Calculated properties

formula	space group	system	method	result
GeNb4Pd4Si3	Pm	-2.4% uniaxial strain along [010]	DFT-r2SCAN	longest Pd–X distance (X = first-shell neighbor) 3.174 angstrom; mean ε_trans 1.018 %
Ge2In4La3	C2/m	-3% biaxial strain in the (001) plane	DFT-HSE06	computed bandgap 0.00 eV